Calculated properties

## hydroxylated monoclinic HfO2(001), with 7.6 bridging OH per nm², then modified (OH replaced by Cl: 1.9 per nm²), recoil ejection of HfCl from the surface, single trajectory, 20.37 eV kick to the whole HfCl group along the outward normal (5 Hf-O surface bonds, Hf 2.25 Å below the topmost atom), 1.06 nm² cell at 0 K, fragment taken as the kicked atoms with the ligands they carried, less any lost on the way
r2SCAN molecular dynamics results
remark: may be off, as the trajectory didn't conserve energy well
drag-back force on the escaping fragment at 301.93 fs: -0.69 eV/Å